Simulation summary

According to r2SCAN-L, CuPS3 (space group No. 136) has a ⟨σ_iso⟩ of ³¹P of 248 ppm and a spread in σ_iso(³¹P) between sites of 0 ppm.
At the PBEsol level, N3PSi (space group No. 4) (element: P) shows a ⟨σ_iso⟩ of ³¹P of 321 ppm and a spread in σ_iso(³¹P) between sites of 0 ppm.
At the r2SCAN-L level, Cs2P2S6 (space group No. 71) shows a ⟨σ_iso⟩ of ³¹P of 261 ppm and a spread in σ_iso(³¹P) between sites of 0 ppm.